DFT results

We ran TPSS on delta-MoN in P6₃mc and found that its DOS within ~0.4 eV of EF is 0.413 states/eV per atom.
When TaWMoAs₂P in Cm is calculated with RPBE, the DOS within ~0.4 eV of EF is 0.442 states/eV per atom.
We ran PBE+D3 on the Sᵢ× defect in Ba₂Ag₂CS in P6̄m2 (supercell of 24 atoms) and found that its DOS within ~0.4 eV of EF is 0.290 states/eV per atom.
We ran r2SCAN on a neutral Ni vacancy in Ru3Ni in P-6m2 (under +1% of biaxial strain in the (0001) plane, 36-atom cell) and found that its DOS within ~0.4 eV of EF is 1.020 states/eV per atom.
When MnPt₂Ni₉ in P2/m is calculated with PBE, the DOS within ~0.4 eV of EF is 1.341 states/eV per atom, the spin polarisation of the electronic states near the Fermi level is -35.87 % and the max. atomic spin moment ms is 3.226 μB.
When PdTeSe in P3m1 is calculated with RPBE, the DOS within ~0.4 eV of EF is 0.438 states/eV per atom.
We ran PBE on the O_N defect in TiTaCN in R3m (dopant: O, 25%) and found that its DOS within ~0.4 eV of EF is 0.320 states/eV per atom.
We ran PBE on the V_Lu× defect in B2 LuAu in Pm3̄m (supercell of 32 atoms) and found that its DOS within ~0.4 eV of EF is 0.562 states/eV per atom.